DFT results

Compound	Space group	Case	Theory	Remark	Result
TiVSi4	Amm2	+2.4% biaxial strain in the (001) plane	LDA (VWN)	-	density of states within about 0.2 eV of the Fermi energy 0.536 states/eV per atom
Mo1 Re1 Te4	P-6m2, #187	pressurized to 8 GPa	DFT-LDA	-	density of states within about 0.2 eV of the Fermi energy 0.552 states/eV per atom
NiHgPb4	I422	-	revTPSS	-	density of states within about 0.2 eV of the Fermi energy 0.479 states/eV per atom
Al1 N3 Ti2	P-3m1, #164	pressurized to 8 GPa	PW91	-	density of states within about 0.2 eV of the Fermi energy 0.254 states/eV per atom
Ba1 O3 Ta1	Pm-3m, #221	-	SCAN	doubtful	density of states within about 0.2 eV of the Fermi energy 0.232 states/eV per atom
S4 Ta1 W1	P-6m2, #187	at the lattice parameters of TaWSe<sub>4</sub>	PW91	-	density of states within about 0.2 eV of the Fermi energy 0.416 states/eV per atom
Rh1 Sn1	P2<sub>1</sub>3, #198	uniaxial strain ∥ [110]: +0.5%	rSCAN	doubtful	density of states within about 0.2 eV of the Fermi energy 0.230 states/eV per atom
Ni4AgCuSn2	R-3m	-1.6% biaxial strain in the (0001) plane	DFT (PBE)	-	density of states within about 0.2 eV of the Fermi energy 0.536 states/eV per atom; E<sub>strain</sub> 6.138 meV/atom; mean in-plane normal stress in the tension-positive convention -4.418 GPa
O4 Ta1 Ti1	Cmmm, #65	at the lattice parameters of TiVO<sub>4</sub>	r2SCAN meta-GGA	-	density of states within about 0.2 eV of the Fermi energy 0.519 states/eV per atom
TiTaSi4	F222	at 4 GPa	RPBE	-	density of states within about 0.2 eV of the Fermi energy 0.255 states/eV per atom
In1 Li2 Pd1	F-43m, #216	+2.25% strain along the [111] axis, no transverse cell relaxation	DFT (PBEsol)	-	density of states within about 0.2 eV of the Fermi energy 0.374 states/eV per atom; avg. Fermi velocity v<sub>F</sub> 8.773 10⁵ m/s; E<sub>strain</sub> 2.557 meV/atom; uniaxial stress (+ tensile, − compressive) 2.567 GPa
AuBiH4	Cmmm	at 4.5 GPa	r2SCAN+D4	-	density of states within about 0.2 eV of the Fermi energy 0.204 states/eV per atom
B2 TiCu	-	P4/mmm before relaxation	AM05	doubtful: the cells may be in different spin or electronic states, so their differences needn't come from the stated change	density of states within about 0.2 eV of the Fermi energy 1.088 states/eV per atom; avg. Fermi velocity v<sub>F</sub> 2.560 10⁵ m/s
Mo1 S4 Ta1	P-6m2, #187	biaxial ε<sub>∥</sub> = -1.5%, (0001) plane	DFT-LDA	-	density of states within about 0.2 eV of the Fermi energy 0.379 states/eV per atom
C2 Nb1 Ta1	R-3m, #166	uniaxial strain ∥ [0001]: +2.25%	DFT (PBEsol)	-	density of states within about 0.2 eV of the Fermi energy 0.339 states/eV per atom; avg. Fermi velocity v<sub>F</sub> 7.524 10⁵ m/s; E<sub>strain</sub> 7.686 meV/atom; uniaxial stress (+ tensile, − compressive) 10.12 GPa
Au1 Ge1 Li2	F-43m, #216	pressurized to 4.5 GPa	DFT (PBE)	-	density of states within about 0.2 eV of the Fermi energy 0.251 states/eV per atom; avg. Fermi velocity v<sub>F</sub> 9.974 10⁵ m/s; polarization-averaged intraband plasma energy 6.852 eV; (ρλ)_avg over directions 10.81 10⁻¹⁶ Ω m²
Ca1 Cd1 O2	P4/mmm, #123	-	WC	-	density of states within about 0.2 eV of the Fermi energy 0.091 states/eV per atom; elastic stiffness coefficient c<sub>11</sub> 267.8 GPa; elastic stiffness coefficient c<sub>12</sub> 163.5 GPa; elastic stiffness coefficient c<sub>13</sub> 2.56 GPa; elastic stiffness coefficient c<sub>33</sub> 159.5 GPa; elastic stiffness coefficient c<sub>44</sub> -1.58 GPa
C2 N3 Zr5	R-3m, #166	at the lattice parameters of Nb<sub>5</sub>C<sub>2</sub>N<sub>3</sub>	DFT (PBE)	doubtful	density of states within about 0.2 eV of the Fermi energy 0.227 states/eV per atom
Ge1 Pd1 Pt3 Si3	Pm, #6	-	DFT (PBE)	-	density of states within about 0.2 eV of the Fermi energy 0.256 states/eV per atom
Co1 Na2 Ni1 O4	P-3m1, #164	biaxial ε<sub>∥</sub> = +1.6%, (0001) plane	DFT (PBEsol)	-	density of states within about 0.2 eV of the Fermi energy 0.351 states/eV per atom; spin polarization ratio near the Fermi energy 76.89 %; maximum site-projected spin moment 0.734 Bohr magnetons; E<sub>strain</sub> 4.745 meV/atom; mean in-plane normal stress in the tension-positive convention 5.126 GPa
In2NAs	P3m1	-0.5% biaxial strain in the (0001) plane	DFT (PBEsol)	-	density of states within about 0.2 eV of the Fermi energy 0.198 states/eV per atom; E<sub>strain</sub> 0.495 meV/atom; mean in-plane normal stress in the tension-positive convention -0.667 GPa
Ba2 O6 Ru1 Ti1	I4/mmm, #139	at the lattice parameters of Sr<sub>2</sub>TiRuO<sub>6</sub>	r2SCAN meta-GGA	doubtful: the cells may be in different spin or electronic states, so their differences needn't come from the stated change	density of states within about 0.2 eV of the Fermi energy 0.631 states/eV per atom
CuIn	Imma	-	DFT (PBEsol)	-	density of states within about 0.2 eV of the Fermi energy 0.273 states/eV per atom; avg. Fermi velocity v<sub>F</sub> 10.75 10⁵ m/s
Ge1 Mo1	P6/mmm, #191	at the lattice parameters of FeGe	optB88-vdW	-	density of states within about 0.2 eV of the Fermi energy 0.430 states/eV per atom